Simulation summary

[r²SCAN] amorphous Ga-Zn-O with Ga:Zn = 2:1, O atom (bonded to 2 Ga and 1 Zn; 2.77 Å from the defect) at an O vacancy (charge 0; the missing O was bonded to 2 Ga and 1 Zn; nearest metals Ga at 1.7 Å, Zn at 1.7 Å, Ga at 2.4 Å, Ga at 3.2 Å and Ga at 3.5 Å) (remark: not checked against measurements; a learned potential made the glass; with the core hole its sign may differ): O 1s binding energy shift without final-state effects, relative to the O average in the defect-free film = 0.02 eV, initial-state oxygen 1s core-electron binding energy minus that of the same atom without the defect = 0.13 eV
[transition-state theory with Eckart tunneling on r²SCAN-D4//ωB97X-D3(BJ)] gas-phase abstraction Pt(MeCp)(CH3)3 + Br → Pt(cyclo[C(CH2)CHCHCHCH])(CH3)3 + HBr (remark: not checked against measurements): log10(k_∞/cm³ molecule⁻¹ s⁻¹) at 100 °C = -9.6, log10(k_∞/cm³ molecule⁻¹ s⁻¹) at 200 °C = -9.7, log10(k_∞/cm³ molecule⁻¹ s⁻¹) at 300 °C = -10.0, log10(k_∞/cm³ molecule⁻¹ s⁻¹) at 400 °C = -10.2
[LDA on r²SCAN+rVV10 geometries] free-standing 4-cation-layer (0001) slab of hexagonal P-3m1 La2O3, each face with 3 O swapped for 2 N, 1 times, per 53 Å² cell, 2 × 2 lateral supercell, indexing cell 3.9 × 3.9 × 6.1 Å (remark: not checked against measurements): surface energy (mean of both faces, relative to the crystal and free NH3 and H2O at 0 K) = 3.11 J m⁻², energy relative to the bulk hexagonal (P-3m1) phase and free NH3 and H2O at 0 K = 1296.8 meV per cation, reaction energy per 3 O replaced by 2 N in the bare film, consuming NH3 and releasing H2O (negative if favorable) = 7.151 eV, absolute vacuum-level difference between the two surfaces = 0.00 eV
[transition-state theory on r²SCAN+rVV10] one adsorbed iridium atom at a step with a triangular microfacet (B type) on the (111) surface of silver (remark: this method missed its lab check on barriers; the adatom is metastable, as it's lower once it enters or rearranges the surface; functionals disagree on its spin): ledge-diffusion hop rate per path along the step bottom at 25 °C = 1200 s⁻¹, ledge-diffusion hop rate per path along the step bottom at 100 °C = 83000 s⁻¹, ledge-diffusion hop rate per path along the step bottom at 250 °C = 1.1e+07 s⁻¹, ledge-diffusion hop rate per path along the step bottom at 400 °C = 1.6e+08 s⁻¹
[PBE0-D3(BJ)/SMD//B3LYP-D4] aqueous Ga–As oxidation reaction between Cl2 and the Ga(OH)2(H2O)–AsH2 molecular cluster model of GaAs, reactants plus 3 explicit H2O, etchant conc. 1 M, multistep oxidative route (remark: this method missed its lab check; includes the metal's uptake of water; the metal may hold too few waters): complexation free energy at 25 °C (reactant complex minus separated reactants) = -2.6 kJ mol⁻¹, Gibbs energy of the intermediate relative to the separated reactants (with the bond whole and no new group other than water on the metal after the oxidant has split, 25 °C) = -205.1 kJ/mol, ΔG(TS2) relative to separated reactants at 25 °C, Ga–Cl forms and Ga–As breaks = -192.6 kJ mol⁻¹, ΔG of the product complex vs. separated reactants (25 °C) = -294.2 kJ mol⁻¹
[DD-r²SCAN] 4H-SiC (P63mc, #186), defect pair of a vanadium atom occupying a silicon lattice site and a gallium atom occupying a silicon lattice site, on a hexagonal Si lattice site and a quasi-cubic Si lattice site, respectively, total spin moment 0 μB in the 0 charge state and 1 μB in the -1 charge state (remark: such values missed their lab check): emission FWHM at 0 K for electron capture in charge state 0 = 0.42 eV, free-to-bound emission linewidth at 0 K (hole capture in charge state -1) = 0.41 eV
[rev-vdW-DF2] Cu(CF2C(O)CHC(CF3)O)* → Cu* + CF2C(O)CHC(CF3)O* at the Al/Cu-terminated η2-CuAl(001) surface, with axes labelled so that b < c < a (remark: this method puts whole depositions too far uphill): reaction energy with each species adsorbed separately = -0.22 eV
[TASK] interstitial H atom near the interface of a Si2N2O layer on Si(001), 0.5 Å deep in the Si from interface 1, bonds to 1 Si at charge +1 vs. 1 Si at charge -1 (remark: one site in one model; includes a wider rearrangement of the stack; not converged with the cell's size; the same calculation in HSE06 missed its lab check): (+1/-1) charge transition level above the Si VBM = 0.43 eV
[rev-vdW-DF2] AlN(10-10), with one NH2 on each top Al and one H on each top N, band of the symmetric N-C stretch of CH3 bonded to N (3 modes per cell) at the reacting site after the step N-H* + Hf(NMe2)4 → N-Hf(NMe2)3* + HNMe2, 0.9 nm² cell (remark: the product may have lower forms): intensity-weighted mean harmonic frequency = 944 cm-1
[r²SCAN on r²SCAN+rVV10 geometries] hydroxylated monoclinic ZrO2 (001) facet with 7.5 μ-OH groups per nm², C atom (in C6H16HfN2; bonded to 3 H and C; C-C 1.52 Å) of the adsorbed product of the step O-H* + O-Hf(NEtMe)3* → (O)2Hf(NEtMe)2* + HNEtMe (earlier: Hf(NEtMe)4 binds at O-H and loses NEtMe as HNEtMe), adsorbed at an areal density of 0.93/nm² (remark: the product may have lower forms): ground-state Bader charge of C = -0.04 e, C Bader charge (core-hole state, incl. hole charge) = -1.12 e, Bader electrons gained by the adsorbate upon core-hole creation (overestimates the charge transfer) = 0.13
[HSE06 ΔSCF on r²SCAN+rVV10 geometries] hydroxylated α-Al2O3(0001), with 15.3 bridging OH per nm², C atom (in a molecule with no bond to the surface; bonded to O and 2 C; one of 6 alike) of intact adsorbed Ir(acac)3, coverage 0.73 per nm² (remark: its lab check passed, but had no case like this): C 1s BE (vs. E_vac of the adsorbate-free surface, one-point calibration to experiment) = 291.37 eV
[PBE0-D3(BJ) on r²SCAN+rVV10 geometries] hydrogenated amorphous Si network (H12Si108) in which 10% of the atoms are H, reaction Si-H + H2S → Si-SH + H2 of one molecule with one Si-H bond, one 1.5 Å Si–H bond chosen for a low-energy product, attacked Si bonded to 1 H and 3 Si, leaving H bonded to 1 Si (remark: a learned potential made the glass): calculated gamma-point energy gap of the simulation cell before exposure to the molecule = 2.23 eV, calculated Γ-point electronic gap of the cell in the initial state (molecule in place, not yet reacted) = 2.15 eV, calculated supercell bandgap at the Γ point in the transition state = 2.20 eV, calculated Γ-point band gap of the product supercell = 2.21 eV